Simulation summary

| Formula | Symmetry | Functional | Average electron effective mass [mₑ] |
|---|---|---|---|
| Hg2CdSeS2 | Cmc21 | r2SCAN+rVV10 | 0.05 |
| Ra6ThO8 | Fm-3m | DFT (r2SCAN) | 0.50 |
| KGaAl2Br8 | R-3 | r2SCAN+rVV10 | 0.53 |
| Na2CeYTe4 | P2/m | r2SCAN+rVV10 | 1.70 |
| C12H12FeO6 | P21/c | r2SCAN+rVV10 | 0.93 |
| Cs3Rb2I5 | C2/m | r2SCAN+rVV10 | 0.35 |
| HfSnS3 | Pnma | r2SCAN+rVV10 | 0.70 |
| SiH2SeS | P1 | r2SCAN+rVV10 | 0.42 |
| LiHfPdIn | F-43m | DFT (r2SCAN) | 0.82 |
| C10H26Cl2N6NiO8 | P-1 | r2SCAN+rVV10 | 4.10 |
| Li2FeGeO4 | Pmn21 | r2SCAN+U | 0.48 |
| C18H28N2O9 | C2 | r2SCAN+rVV10 | 6.40 |
| Sr2ZnInO5 | Cmc21 | DFT (r2SCAN) | 3.70 |
| Bi4(P2Se6)3 | P-1 | r2SCAN+rVV10 | 1.10 |
| C2H6ClNO4S2 | P21/c | r2SCAN+rVV10 | 2.20 |
| K4CePu3O12 | P-1 | DFT (r2SCAN) | 20.00 |